α-quartz SiO₂ [P3₂21], F–F defect pair (F_{O}–F_{O}), charge -1, spin 1/2, about C1 symmetry, nucleus: Si with 3 O at 1.65 to 1.68 Å and 1 Si at 2.35 Å, 2.35 Å from the atom with the most spin by r²SCAN on HSE06 geometries (remark: this charge is never the stable one; the isotropic part lacks core polarization) => isotropic ²⁹Si hyperfine coupling a -517 MHz, axial ²⁹Si hyperfine coupling b (A∥ = a + 2b) -25.0 MHz